Within r2SCAN, a Si dangling bond (backed by two C and one N) with an added Cl near the nitrided SiO₂/4H-SiC(11-20) interface (depth 0.7 Å in 4H-SiC, interface 2) (remark: one site in one model; the site was built around H, so may be tight; a lower structure may be missing; not checked against measurements) is found to have a passivation energy (negative if exothermic) relative to molecular Cl₂, for E_F at the 4H-SiC mid-gap of -2.74 eV and a passivation energy ΔE_pass with HCl as precursor and 1/2 H₂ as by-product (negative = exothermic), E_F at midgap of 4H-SiC of -1.77 eV.
a Ge dangling bond with two Ge back bonds and one O back bond near the Ge(001)/GeO₂ interface after Cl addition (located in Ge, interface 1 at a distance of 0.8 Å) was studied in r2SCAN (remark: one site in one model; the site was built around H, so may be tight; a lower structure may be missing; not checked against measurements), where its passivation energy E_pass vs. molecular Cl₂ (E_F = E_v + E_g/2 of Ge, exothermic if negative) equals -1.46 eV and its E(products) − E(reactants) for passivation by HCl yielding 1/2 H₂, with ε_F at germanium midgap equals -0.49 eV.